crystal & space group & case & theory & result \\
\hline
Mg4CuGa & I422 & +0.8% biaxial strain in the (110) plane & r2SCAN & out-of-plane strain ε⊥ for the (110) orientation -0.517 % \\
TaVCo6 & Pmm2 & - & PBEsol & near-Fermi-level density of states (DOS, window half-width ≈ 0.2 eV) 1.241 states/eV per atom; spin polarization near EF -12.87 %; Hill-averaged shear modulus GH 117.2 GPa; Hill-averaged Young's modulus 298.2 GPa; maximum atom-resolved spin moment 0.696 μB; Hill-averaged Poisson ratio 0.272 \\
C18H10S4 & P-1 & external pressure of 8 GPa & DD-RSH-CAM & theoretical minimum direct band gap 1.169 eV \\
Zr6FeCd5 & Immm & external pressure of 4 GPa & r2SCAN & near-Fermi-level density of states (DOS, window half-width ≈ 0.4 eV) 0.659 states/eV per atom \\